DFT results

Si on Te's site in free-standing monolayer 2H-MoTe2 / dielectric-dependent range-separated hybrid r2SCAN (remark: such values missed their lab check) / ε(−/0) − E$_{v}$: 1.48 eV / E$_{c}$ − ε(−/0): 0.42 eV / charge-state transition energy E(0/-1) on the absolute vacuum scale: -3.92 eV
In_N defect in a freestanding h-BN monolayer / r2SCAN+rVV10 (remark: such values missed their lab check) / ε(0/+) − E$_{v}$: 1.25 eV / charge-state transition energy E(+1/0) on the absolute vacuum scale: -4.79 eV / ε(−/0) − E$_{v}$: 4.22 eV / charge-state transition energy E(0/-1) on the absolute vacuum scale: -1.82 eV
α-MoO$_{3}$ (#62), K at an interstitial site (K$_\text{i}$) / HSE06 (remark: a lower state may be missing; the host's gap is unsure; this method missed its lab check) / ε(0/+) − E$_{v}$: 3.21 eV / E$_{c}$ − ε(0/+): 0.25 eV
S interstitial embedded within the layer of free-standing single-layer Janus 2H-WSSe / r2SCAN+rVV10 with spin–orbit coupling (remark: the same atoms are lower as another defect; such values missed their lab check) / ε(−/0) − E$_{v}$: 1.90 eV / E$_{c}$ − ε(−/0): -0.32 eV / charge-state transition energy E(0/-1) on the absolute vacuum scale: -3.52 eV / ε(2−/−) − E$_{v}$: 2.11 eV / E$_{c}$ − ε(2−/−): -0.53 eV / charge-state transition energy E(-1/-2) on the absolute vacuum scale: -3.32 eV
beta-Si$_{3}$N$_{4}$, C at an interstitial site (C$_\text{i}$), net spin 0 μB at charge +2 and 1 μB at charge +1 / r2SCAN (remark: this method missed its lab check) / ε(+/2+) − E$_{v}$: 0.28 eV / E$_{c}$ − ε(+/2+): 4.71 eV
quartz (SiO$_{2}$) (#154), Al dopant on a Si site (AlSi), in its lowest form at each charge / DD-r2SCAN (remark: not checked against measurements) / ε(−/0) − E$_{v}$: 3.06 eV / pressure coefficient of ε(0/-1) − E$_{V}$: 4 meV/GPa / pressure coefficient of the depth of the (0/-1) charge transition level below the conduction band edge: 125 meV/GPa
monoclinic ZrO$_{2}$ (#14), B dopant on a Zr site (BZr) / r2SCAN with HSE06 band edges + a polaron self-interaction correction (remark: the host's gap may be too narrow; the carriers probably lie mostly on the host's atoms; this method missed its lab check) / ε(−/0) − E$_{v}$: 1.05 eV / E$_{c}$ − ε(−/0): 4.16 eV
interstitial O in amorphous In-Ga oxide (In:Ga = 2:1), at a site where it rests at charge 0 as a peroxide ion, with O bonded to Ga at 1.88 Å, In at 2.39 Å, and O bonded to Ga at 1.90 Å, In at 2.23 Å / r2SCAN (remark: a learned potential made the glass; not checked against measurements, and a related check on crystals missed; one site in one model) / ε(2−/0) − E$_{v}$: 0.47 eV